First-principles data

r2SCAN+rVV10 predicts that La2FeTe4 (space group I-4m2) has a volume of 33.4 Å³ per atom.
r2SCAN predicts that Ir2O3F (space group R-3m, No. 166) has a volume of 12.3 Å³ per atom.
r2SCAN+rVV10 gives NbOsMg2K4O6F6 (space group I4/mmm, No. 139) a volume of 12.5 Å³ per atom.
PBEsol gives Ta2OsIr (space group P4/mmm) a volume of 15.7 Å³ per atom.
r2SCAN+U+rVV10 gives CoInTeO5 (space group P21/c) a volume of 11.8 Å³ per atom.
r2SCANh predicts that W2SnHfZn2O12 (space group Pnc2, No. 30) has a volume of 11.3 Å³ per atom.
PBEsol gives CoNiCa2N2 (space group Pmmm, No. 47) a volume of 14.3 Å³ per atom.
B3LYP predicts that TaCd2N3 (space group Cmc2_1, No. 36) has a volume of 15.9 Å³ per atom.